DFT results

- cubic BAs(110) covered by tetragonal PdS(110): r²SCAN+rVV10 with HSE06 band edges valence-band edge of the film above that of the substrate -0.470 eV, conduction-band edge of the film above that of the substrate -1.34 eV
- trigonal MgAl₂C₂(0001) covered by hexagonal WSe₂(0001), fit 2: r²SCAN+rVV10 with HSE06 band edges valence-band edge of the film above that of the substrate -0.744 eV, conduction-band edge of the film above that of the substrate -1.85 eV
- cubic C(111) covered by rhombohedral CuRhO₂(011̄2): r²SCAN+rVV10 with HSE06 band edges valence-band edge of the film above that of the substrate 0.398 eV, conduction-band edge of the film above that of the substrate -2.62 eV
- I-4 ZnAl2Te4(100) on F-43m GaSb(100): r²SCAN+rVV10 with HSE06 band edges valence-band edge of the film above that of the substrate -0.818 eV, conduction-band edge of the film above that of the substrate 0.764 eV
- F-43m AgI(110) on Fd-3m Si(110), fit 3: r²SCAN+rVV10 with HSE06 band edges valence-band edge of the film above that of the substrate -0.688 eV, conduction-band edge of the film above that of the substrate 0.473 eV
- F-43m ZnSe(110) on R-3 CaSnO3(01-12), fit 2: r²SCAN+rVV10 with HSE06 band edges valence-band edge of the film above that of the substrate 1.86 eV, conduction-band edge of the film above that of the substrate -0.599 eV
- I-42d CuAlSe2(103) on P63/mmc MoSe2(0001), fit 2: r²SCAN+rVV10 with HSE06 band edges valence-band edge of the film above that of the substrate -0.522 eV, conduction-band edge of the film above that of the substrate 0.386 eV
- cubic Cu₃NbSe₄(110) covered by tetragonal AlInP₂(112) [zincblende (110)]: r²SCAN+rVV10 with HSE06 band edges valence-band edge of the film above that of the substrate 0.0121 eV, conduction-band edge of the film above that of the substrate 0.0505 eV